{"compound": "Hf₂ZrSb", "space_group": "Cmcm, orthorhombic", "method": "r²SCAN", "elastic constant (C55) [GPa]": 94.7, "elastic constant (C66) [GPa]": 19.5}
{"compound": "CaBiO₃", "space_group": "C2/c, monoclinic", "method": "r²SCAN", "elastic constant (C44) [GPa]": 36.8, "elastic constant (C55) [GPa]": 64.0, "elastic constant (C66) [GPa]": 58.0, "elastic constant (C15) [GPa]": 2.6, "elastic constant (C25) [GPa]": 9.3, "elastic constant (C35) [GPa]": -10.1}